DFT results

[r2SCAN and HSE06] Cr2VS4 (Cm) (remark: signs depend on the cell's orientation): piezoelectric stress coefficient e31 = 0.04 C m⁻², piezoelectric stress coefficient e32 = 0.13 C m⁻², piezoelectric stress coefficient e33 = -0.66 C m⁻², piezoelectric stress coefficient e35 = -0.10 C m⁻²
[r2SCAN] LiZnP (F-43m) (remark: signs depend on the cell's orientation): piezoelectric stress coefficient e14 = 0.66 C m⁻²
[r2SCAN] MgHfWO6 (P42nm) (remark: signs depend on the cell's orientation): piezoelectric stress coefficient e15 = -0.13 C m⁻², piezoelectric stress coefficient e31 = -0.06 C m⁻², piezoelectric stress coefficient e33 = -0.11 C m⁻²
[r2SCAN+U and HSE06] Ni₂O₇S (Pmn2₁) (remark: signs depend on the cell's orientation): piezoelectric stress coefficient e15 = -0.67 C m⁻², piezoelectric stress coefficient e24 = -0.34 C m⁻², piezoelectric stress coefficient e31 = -0.39 C m⁻², piezoelectric stress coefficient e32 = 0.04 C m⁻², piezoelectric stress coefficient e33 = -0.40 C m⁻²
[r2SCAN+U and HSE06] Mn₂SrBa₄O₉ (P321) (remark: signs depend on the cell's orientation): piezoelectric stress coefficient e11 = 0.15 C m⁻², piezoelectric stress coefficient e14 = 0.01 C m⁻²
[r2SCAN] ZrGaSbO₆ (P4₂nm) (remark: signs depend on the cell's orientation): piezoelectric stress coefficient e15 = -0.41 C m⁻², piezoelectric stress coefficient e31 = -0.28 C m⁻², piezoelectric stress coefficient e33 = 0.15 C m⁻²
[r2SCAN+U and HSE06] MoIn₃O₇ (P2₁) (remark: signs depend on the cell's orientation): piezoelectric stress coefficient e14 = 0.10 C m⁻², piezoelectric stress coefficient e16 = 0.56 C m⁻², piezoelectric stress coefficient e21 = -0.38 C m⁻², piezoelectric stress coefficient e22 = 2.39 C m⁻², piezoelectric stress coefficient e23 = 1.97 C m⁻², piezoelectric stress coefficient e25 = 0.09 C m⁻²
[r2SCAN] InP4N7 (Pmn21) (remark: signs depend on the cell's orientation): piezoelectric stress coefficient e15 = -0.11 C m⁻², piezoelectric stress coefficient e24 = -0.05 C m⁻², piezoelectric stress coefficient e31 = -0.66 C m⁻², piezoelectric stress coefficient e32 = -0.53 C m⁻², piezoelectric stress coefficient e33 = -0.08 C m⁻²
[r2SCAN and HSE06] LuGd₇O₁₂ (I2₁2₁2₁) (remark: signs depend on the cell's orientation): piezoelectric stress coefficient e14 = 0.00 C m⁻², piezoelectric stress coefficient e25 = 0.00 C m⁻², piezoelectric stress coefficient e36 = 0.01 C m⁻²
[r2SCAN] RbBiS₄C₄N₄ (P2₁2₁2) (remark: signs depend on the cell's orientation): piezoelectric stress coefficient e14 = -0.10 C m⁻², piezoelectric stress coefficient e25 = -0.10 C m⁻², piezoelectric stress coefficient e36 = -0.04 C m⁻²
[r2SCAN] Ga₂Li₂GeS₆ (Fdd2) (remark: signs depend on the cell's orientation): piezoelectric stress coefficient e15 = 0.11 C m⁻², piezoelectric stress coefficient e24 = -0.25 C m⁻², piezoelectric stress coefficient e31 = 0.08 C m⁻², piezoelectric stress coefficient e32 = -0.07 C m⁻², piezoelectric stress coefficient e33 = 0.06 C m⁻²
[r2SCAN] Sn₄CaSr₃O₁₂ (Pm) (remark: signs depend on the cell's orientation): piezoelectric stress coefficient e31 = 0.05 C m⁻², piezoelectric stress coefficient e32 = -0.07 C m⁻², piezoelectric stress coefficient e33 = 0.06 C m⁻², piezoelectric stress coefficient e35 = -0.02 C m⁻²
[r2SCAN+rVV10 and r2SCAN] V₂BaF₁₂ (C2) (remark: signs depend on the cell's orientation): piezoelectric stress coefficient e34 = -0.02 C m⁻², piezoelectric stress coefficient e36 = 0.04 C m⁻²
[r2SCAN] Ba2GeSi3O10 (P21) (remark: signs depend on the cell's orientation): piezoelectric stress coefficient e34 = -0.01 C m⁻², piezoelectric stress coefficient e36 = 0.00 C m⁻²
[r2SCAN] Cd2BeO3 (Cmc21) (remark: signs depend on the cell's orientation): piezoelectric stress coefficient e15 = 0.41 C m⁻², piezoelectric stress coefficient e24 = 0.34 C m⁻², piezoelectric stress coefficient e31 = 0.63 C m⁻², piezoelectric stress coefficient e32 = 0.90 C m⁻², piezoelectric stress coefficient e33 = -2.02 C m⁻²
[r2SCAN+U and HSE06] Co₃ZnF₈ (C222) (remark: signs depend on the cell's orientation): piezoelectric stress coefficient e14 = 0.03 C m⁻², piezoelectric stress coefficient e25 = 0.03 C m⁻², piezoelectric stress coefficient e36 = 0.02 C m⁻²